Simulation summary

According to CCSD(T)//ωB97X-D3(BJ), the gas-phase dissociation dmp → (CH3)2NCH2CH2 + CH2 (parent molecule: 3-dimethylaminopropyl radical) (remark: not checked against measurements) has a bond dissociation energy at 0 K of 4.17 eV.
According to B2GP-PLYP-D3(BJ)//ωB97X-D3(BJ), the gas-phase dissociation Cu(acac)(SMe2) → Cu(acac) + Me2S (acac: acetylacetonato) (remark: not checked against measurements) has a bond dissociation energy at 0 K of 1.38 eV.